{"formula": "Rb2CdSbH", "sg": "P21/m", "xc": "GGA-PBEsol", "electron effective mass m* [m_e]": 0.31}
{"formula": "potassium hexafluoroiridate(V) (KIrF6)", "sg": "R-3m", "xc": "r²SCAN", "remark": "doubtful", "electron effective mass m* [m_e]": 6.19}
{"formula": "Sr4SbBr5", "sg": "C2/m", "xc": "HISS", "electron effective mass m* [m_e]": 0.46}
{"formula": "RbLiSnF6", "sg": "P312", "xc": "r2SCAN+SOC", "electron effective mass m* [m_e]": 0.75}
{"formula": "manganese(II) fluorosulfate (MnS2O6F2)", "sg": "P-3", "case": "2D form, number of layers: 3", "xc": "HSE06+D3(BJ)", "electron effective mass m* [m_e]": 0.58}
{"formula": "Al5Ga3Ge4O20", "sg": "P1", "xc": "GGA-PBEsol", "electron effective mass m* [m_e]": 0.36}
{"formula": "InGa3Se4", "sg": "P2/m", "xc": "r2SCAN+D3(BJ)", "electron effective mass m* [m_e]": 0.14}
{"formula": "hafnium diselenide (HfSe2)", "sg": "Pca21", "xc": "GGA-PBEsol", "electron effective mass m* [m_e]": 0.57}
{"formula": "AgBSe2", "sg": "P-1", "case": "2D form, number of layers: 2", "xc": "r2SCAN+D3(BJ)", "electron effective mass m* [m_e]": 0.41}
{"formula": "Au2Cu2Al3InTe8", "sg": "C2", "xc": "LDA", "electron effective mass m* [m_e]": 0.05}
{"formula": "SnSi3O8", "sg": "P-4m2", "xc": "PBEsol+D3(BJ)", "electron effective mass m* [m_e]": 1.04}
{"formula": "Cu4ScInAl2S4Se4", "sg": "C2", "xc": "r²SCAN", "electron effective mass m* [m_e]": 0.21}